Computed values

r2SCAN meta-GGA gives hexagonal lithium niobite in P63/mmc, No. 194 a mass per unit volume of 5.75 g/cc, a formation energy ΔE_cp relative to the most competing phases of -116 meV atom⁻¹ and a cohesive energy of the solid of 6.03 eV/atom.
r2SCAN+rVV10 predicts that U3VSb5 in P63/mcm has a cell volume per atom of 25.1 A^3/atom.
r2SCAN meta-GGA gives rhombohedral YbSrO2 in R-3m, No. 166 a cell volume per atom of 15.2 A^3/atom.
r2SCAN+rVV10 predicts that monoclinic ZnNa2SiS4 in Pc, No. 7 has a mass per unit volume of 2.59 g/cc, a formation energy ΔE_cp relative to the most competing phases of 29 meV atom⁻¹ and a cohesive energy of the solid of 3.74 eV/atom.